Computed values

- Bi3 Rb1 Rh1 in I4mm: r²SCAN+rVV10, for the best-conducting or the mean polarisation (remark: above a zero of ε1 at 1.34 eV that is too damped to count) lowest plasmon excitation energy (polarization-averaged or polarized along the best-conducting direction) 11.50 eV
- CdSn2As2 in I41/amd: r²SCAN+rVV10, for the best-conducting or the mean polarisation (remark: above a zero of ε1 at 0.61 eV that is too damped to count) lowest plasmon excitation energy (polarization-averaged or polarized along the best-conducting direction) 13.99 eV
- C3 Nb2 Zr1 in Immm: r²SCAN, for the best-conducting or the mean polarisation (remark: above a zero of ε1 at 1.88 eV that is too damped to count) lowest plasmon excitation energy (polarization-averaged or polarized along the best-conducting direction) 17.35 eV
- WAl4 in Cm: r²SCAN, for the best-conducting or the mean polarisation (remark: above a zero of ε1 at 0.56 eV that is too damped to count) lowest plasmon excitation energy (polarization-averaged or polarized along the best-conducting direction) 18.62 eV
- Ni1 Sc3 Sn2 in Pnma: r²SCAN+rVV10, for the best-conducting or the mean polarisation (remark: above a zero of ε1 at 0.22 eV that is too damped to count) lowest plasmon excitation energy (polarization-averaged or polarized along the best-conducting direction) 14.40 eV
- Mg3 O2 Sc9 in P-3m1: r²SCAN+rVV10, for the best-conducting or the mean polarisation (remark: above a zero of ε1 at 0.39 eV that is too damped to count) lowest plasmon excitation energy (polarization-averaged or polarized along the best-conducting direction) 6.43 eV
- La3 O2 Sn1 in I4/mmm: r²SCAN, for the best-conducting or the mean polarisation (remark: above a zero of ε1 at 0.95 eV that is too damped to count) lowest plasmon excitation energy (polarization-averaged or polarized along the best-conducting direction) 8.56 eV
- FeIr5Al6 in Cmmm, wavelength: 633, thickness: 10: r²SCAN, for the best-conducting or the mean polarisation (remark: above a zero of ε1 at 1.12 eV that is too damped to count) lowest plasmon excitation energy (polarization-averaged or polarized along the best-conducting direction) 23.97 eV
- Sn3 Ti2 in Cmce: r²SCAN+rVV10, for the best-conducting or the mean polarisation (remark: above a zero of ε1 at 0.45 eV that is too damped to count) lowest plasmon excitation energy (polarization-averaged or polarized along the best-conducting direction) 15.88 eV
- Zr21S8 in I4/m: r²SCAN, for the best-conducting or the mean polarisation (remark: above a zero of ε1 at 2.24 eV that is too damped to count) lowest plasmon excitation energy (polarization-averaged or polarized along the best-conducting direction) 18.56 eV
- C1 Ge1 Ti1 V1 in P6_3mc: r²SCAN, for the best-conducting or the mean polarisation (remark: above a zero of ε1 at 0.66 eV that is too damped to count) lowest plasmon excitation energy (polarization-averaged or polarized along the best-conducting direction) 18.58 eV
- Co7 Ni3 in Amm2, wavelength: 555, thickness: 10: PBEsol, for the best-conducting or the mean polarisation (remark: above a zero of ε1 at 10.49 eV that is too damped to count) lowest plasmon excitation energy (polarization-averaged or polarized along the best-conducting direction) 11.60 eV
- Os2 Ta1 Ti1 in Fm-3m, wavelength: 633, thickness: 10: r²SCAN, for the best-conducting or the mean polarisation (remark: above a zero of ε1 at 1.09 eV that is too damped to count) lowest plasmon excitation energy (polarization-averaged or polarized along the best-conducting direction) 15.90 eV
- Cr3 N1 Rh1 in Pm-3m: r²SCAN, for the best-conducting or the mean polarisation (remark: above a zero of ε1 at 1.04 eV that is too damped to count) lowest plasmon excitation energy (polarization-averaged or polarized along the best-conducting direction) 11.23 eV
- ZrMo7 in P4/mmm, wavelength: 633, thickness: 10: PBEsol, for the best-conducting or the mean polarisation lowest plasmon excitation energy (polarization-averaged or polarized along the best-conducting direction) 10.76 eV
- Dy2 In1 Ni2 in P4/mbm: r²SCAN+rVV10, for the best-conducting or the mean polarisation (remark: above a zero of ε1 at 4.50 eV that is too damped to count) lowest plasmon excitation energy (polarization-averaged or polarized along the best-conducting direction) 13.88 eV
- Bi1 In2 in P6_3/mmc: r²SCAN+rVV10, for the best-conducting or the mean polarisation lowest plasmon excitation energy (polarization-averaged or polarized along the best-conducting direction) 11.79 eV
- Ho2 Mg1 in I4/mmm: r²SCAN+rVV10, for the best-conducting or the mean polarisation (remark: above a zero of ε1 at 1.66 eV that is too damped to count) lowest plasmon excitation energy (polarization-averaged or polarized along the best-conducting direction) 12.15 eV
- Sc3Ga4 in Immm: r²SCAN+rVV10, for the best-conducting or the mean polarisation (remark: above a zero of ε1 at 2.63 eV that is too damped to count) lowest plasmon excitation energy (polarization-averaged or polarized along the best-conducting direction) 14.81 eV
- Hf3ZrN in Cm: r²SCAN+rVV10, for the best-conducting or the mean polarisation (remark: above a zero of ε1 at 1.86 eV that is too damped to count) lowest plasmon excitation energy (polarization-averaged or polarized along the best-conducting direction) 16.41 eV
- Ge2 Ni1 U2 in C2/m: r²SCAN, for the best-conducting or the mean polarisation lowest plasmon excitation energy (polarization-averaged or polarized along the best-conducting direction) 15.37 eV
- Al3 Mg1 Ni12 in P4/mmm: r²SCAN, for the best-conducting or the mean polarisation (remark: above a zero of ε1 at 0.60 eV that is too damped to count) lowest plasmon excitation energy (polarization-averaged or polarized along the best-conducting direction) 13.73 eV
- Al1 Ga3 U2 in P-6m2: r²SCAN, for the best-conducting or the mean polarisation (remark: above a zero of ε1 at 0.36 eV that is too damped to count) lowest plasmon excitation energy (polarization-averaged or polarized along the best-conducting direction) 14.21 eV
- ε1-Cu3Ge in Pmmn: r²SCAN, for the best-conducting or the mean polarisation lowest plasmon excitation energy (polarization-averaged or polarized along the best-conducting direction) 17.28 eV
- Y3MgAl in P42nm, wavelength: 555, thickness: 200: r²SCAN, for the best-conducting or the mean polarisation (remark: above a zero of ε1 at 0.35 eV that is too damped to count) lowest plasmon excitation energy (polarization-averaged or polarized along the best-conducting direction) 12.36 eV
- C40 vanadium disilicide in P6_422: r²SCAN, for the best-conducting or the mean polarisation (remark: above a zero of ε1 at 0.70 eV that is too damped to count) lowest plasmon excitation energy (polarization-averaged or polarized along the best-conducting direction) 21.25 eV
- Cu1 Te4 V2 in C2/m: r²SCAN, for the best-conducting or the mean polarisation (remark: above a zero of ε1 at 0.68 eV that is too damped to count) lowest plasmon excitation energy (polarization-averaged or polarized along the best-conducting direction) 17.74 eV
- Au7 Si4 Y3 in Immm: r²SCAN, for the best-conducting or the mean polarisation (remark: above a zero of ε1 at 1.04 eV that is too damped to count) lowest plasmon excitation energy (polarization-averaged or polarized along the best-conducting direction) 13.18 eV
- Li1 Pd1 Sn1 in P4/nmm, wavelength: 633, thickness: 10: r²SCAN+rVV10, for the best-conducting or the mean polarisation (remark: above a zero of ε1 at 4.25 eV that is too damped to count) lowest plasmon excitation energy (polarization-averaged or polarized along the best-conducting direction) 13.54 eV
- Ta3Mo in Immm: r²SCAN, for the best-conducting or the mean polarisation (remark: above a zero of ε1 at 2.06 eV that is too damped to count) lowest plasmon excitation energy (polarization-averaged or polarized along the best-conducting direction) 14.55 eV
- Cu1 O2 Ti4 in Cmcm, wavelength: 633, thickness: 10: r²SCAN, for the best-conducting or the mean polarisation (remark: above a zero of ε1 at 1.68 eV that is too damped to count) lowest plasmon excitation energy (polarization-averaged or polarized along the best-conducting direction) 14.90 eV
- Mg2ZrSn in P4/mmm: r²SCAN, for the best-conducting or the mean polarisation (remark: above a zero of ε1 at 1.19 eV that is too damped to count) lowest plasmon excitation energy (polarization-averaged or polarized along the best-conducting direction) 14.00 eV